compound, system, theory, remark, result
bare monoclinic HfO2(001), "C atom (bonded to 3 F and C; C-F 1.33 to 1.36 Å, C-C 1.51 Å) of intact adsorbed hexafluoroacetylacetone (enol), coverage 0.95 per nm²", HSE06 ΔSCF on r2SCAN+rVV10 geometries, "its lab check passed, but had no case like this; the surface is metastable, as it has a lower form; at best metastable, as a reacted form is lower; a bond of the surface opens", BE(C 1s) relative to E_vac of the surface prior to adsorption (single-line experimental calibration) 298.22 eV
adsorbate-free Rh(111), "C atom (in CH3N; bonded to 3 H and N) of the adsorbed product of the step NMe2* → NMe* + CH3* (earlier: NMe2 is adsorbed alone), at a coverage of 1.01/nm²", PBEsol ΔSCF on r2SCAN+rVV10 geometries, "its lab check passed, but had no case like this; the product may have lower forms", "C 1s binding energy (referenced to the Fermi level, calibrated to one measured line) 285.17 eV"
α-cristobalite SiO2(101) slab with single (Q3) silanols at a coverage of 4.9 nm⁻², "C atom (in C4FeO4; bonded to O and Fe; one of 4 alike) of the adsorbed product of the step Fe(CO)5 → Fe(CO)4* + CO, at a coverage of 0.61/nm²", PBEsol ΔSCF on r2SCAN+rVV10 geometries, "its lab check passed, but had no case like this; the product may have lower forms; less sure, as electrons probably drifted into a level that the hole pulls down", BE(C 1s) relative to E_vac of the surface prior to adsorption (single-line experimental calibration) 292.47 eV
"H/Ru(0001) (1 ML, fcc hollow)", "C atom (in a molecule with no bond to the surface; bonded to 3 C and Ru; one of 2 alike) of intact adsorbed Ru(EtCp)2, at a coverage of 0.99/nm²", RPBE ΔSCF on r2SCAN+rVV10 geometries, "its lab check passed, but had no case like this; the hole is probably overscreened in this small cell", "C 1s binding energy (referenced to the Fermi level, calibrated to one measured line) 284.31 eV"
"clean, distorted cubic TaN(100) surface", "C atom (bonded to 3 H and N; C-N 1.45 Å) of intact adsorbed Sn(NMe2)4, at a coverage of 0.65/nm²", r2SCAN ΔSCF on r2SCAN+rVV10 geometries, "its lab check passed, but had no case like this; the thin slab distorts; the surface is metastable, as it has a lower form; the slab is probably too thin, so it may be 0.4 eV off; at best metastable, as a reacted form is lower; the hole is probably overscreened in this small cell; a charge-transfer final state, so the main line may lie higher", "C 1s binding energy (referenced to the Fermi level, calibrated to one measured line) 286.74 eV"
bare monoclinic-phase ZrO2 (-111) substrate, "C atom (in C4H9S; bonded to 2 H and 2 C; 2.5 Å above the adsorbate-free surface's top heavy atom) of reacted BuSH (split into C4H9S (on Zr) and H (on O)), at a coverage of 0.75/nm²", r2SCAN ΔSCF on r2SCAN+rVV10 geometries, "its lab check passed, but had no case like this; other products may be lower", BE(C 1s) relative to E_vac of the surface prior to adsorption (single-line experimental calibration) 289.83 eV
0.25 ML O(fcc)/Ir(111)-(2×2), "C atom (bonded to H and 2 C, and to Ir of the surface; one of 3 alike) of intact adsorbed CpH, at a coverage of 0.98/nm²", RPBE ΔSCF on r2SCAN+rVV10 geometries, "its lab check passed, but had no case like this; a bond of the surface opens", "C 1s binding energy (referenced to the Fermi level, calibrated to one measured line) 283.83 eV"
"(100)-oriented Si0.5Ge0.5 with a bare surface (tilted dimers, p(2×2) superstructure)", "C atom (bonded to 2 H and C, and to Ge of the surface) of intact adsorbed C2H4, at a coverage of 0.82/nm²", PBEsol ΔSCF on r2SCAN+rVV10 geometries, one random arrangement of the alloy, BE(C 1s) relative to E_vac of the surface prior to adsorption (single-line experimental calibration) 288.83 eV
amorphous Al2O3 bearing 7.2 OH groups per square nanometer, "C atom (in a molecule with no bond to the surface; bonded to O and Ru; one of 3 alike) of intact adsorbed tricarbonyl(1,3-cyclohexadiene)ruthenium, at a coverage of 0.90/nm²", r2SCAN ΔSCF on r2SCAN+rVV10 geometries, "its lab check passed, but had no case like this; one small patch, and a learned potential made the glass; the surface is metastable, as it has a lower form", BE(C 1s) relative to E_vac of the surface prior to adsorption (single-line experimental calibration) 292.82 eV
clean β-Si3N4(0001) surface, "C atom (in C8H12Pt; bonded to H and 2 C, and to N of the surface) of reacted Pt(MeCp)Me3 (split into C9H15Pt (on N and Si) and H (on N)), at a coverage of 0.67/nm²", r2SCAN ΔSCF on r2SCAN+rVV10 geometries, "its lab check passed, but had no case like this; the surface is metastable, as it has a lower form; other products may be lower", BE(C 1s) relative to E_vac of the surface prior to adsorption (single-line experimental calibration) 291.59 eV
clean Si(100)-p(2×2) surface with asymmetric dimers, "C atom (in C8H21N2Si; bonded to N and 3 C; C-N 1.48 Å, C-C 1.53 Å) of reacted SiH2(NHtBu)2 (split into C8H21N2Si (on Si) and H (on Si)), at a coverage of 0.42/nm²", r2SCAN ΔSCF on r2SCAN+rVV10 geometries, "its lab check passed, but had no case like this; other products may be lower", BE(C 1s) relative to E_vac of the surface prior to adsorption (single-line experimental calibration) 291.58 eV
bare MgO(100), "C atom (bonded to 3 H and C; one of 2 alike) of intact adsorbed iPrOH, coverage 0.71 per nm²", r2SCAN ΔSCF on r2SCAN+rVV10 geometries, -, BE(C 1s) relative to E_vac of the surface prior to adsorption (single-line experimental calibration) 289.82 eV
unfunctionalized (10-10) face of ZnO in the wurtzite structure, "C atom (in C2H6N; bonded to 3 H and N; one of 2 alike) of the adsorbed product of the step ZrCp(NMe2)3 → Zr(C5H5)(NMe2)2* + NMe2*, at a coverage of 0.75/nm²", PBEsol ΔSCF on r2SCAN+rVV10 geometries, "its lab check passed, but had no case like this; the product may have lower forms", BE(C 1s) relative to E_vac of the surface prior to adsorption (single-line experimental calibration) 290.10 eV
clean Ge(100)-p(2×2) surface with asymmetric dimers, "C atom (in C2H5; bonded to 3 H and C) of reacted GaEt3 (split into C4H10Ga (on Ge) and C2H5 (on Ge)), at a coverage of 0.78/nm²", HSE06 ΔSCF on r2SCAN+rVV10 geometries, "its lab check passed, but had no case like this; other products may be lower", BE(C 1s) relative to E_vac of the surface prior to adsorption (single-line experimental calibration) 289.36 eV
bare TiSi2 (001) substrate (C54 phase), "C atom (in C6MoO5; bonded to O and Mo; C-O 1.15 Å, C-Mo 2.05 Å; one of 4 alike) of reacted Mo(CO)6 (split into C6MoO5 (on Si and Ti) and O (on Si and Ti)), at a coverage of 0.64/nm²", PBEsol ΔSCF on r2SCAN+rVV10 geometries, "its lab check passed, but had no case like this; the thin slab distorts; the surface is metastable, as it has a lower form; other products may be lower", "C 1s binding energy (referenced to the Fermi level, calibrated to one measured line) 286.13 eV"
"W(110), with half a layer of O in threefold hollows (2×1)", "C atom (in C2H5S; bonded to 2 H, C and S) of reacted EtSH (split into C2H5S (on W) and H (on W)), coverage 0.88 per nm²", r2SCAN ΔSCF on r2SCAN+rVV10 geometries, "its lab check passed, but had no case like this; other products may be lower", "C 1s binding energy (referenced to the Fermi level, calibrated to one measured line) 284.71 eV"